Simulation summary

ωB97M-V/C-PCM//B3LYP-D4 run on the aqueous oxidation of the Si-Si bond of SiH2(SiH3)-SiH3 (a cluster model of silicon) by H2O2, 4 further explicit waters, etchant at 1 mol/L, multistep oxidation (remark: this method missed its lab check) finished: ΔG of the reactant complex vs. separated reactants (25 °C) = 36.1 kJ/mol, Gibbs free energy of the intermediate (bond intact) relative to the separated reactants at 25 °C = 106.3 kJ/mol, G_rel of TS2 (Si–O formation, Si–Si and O–O scission, 25 °C, zero at isolated reactants) = 125.2 kJ/mol, ΔG of the product complex vs. separated reactants (25 °C) = -465.1 kJ/mol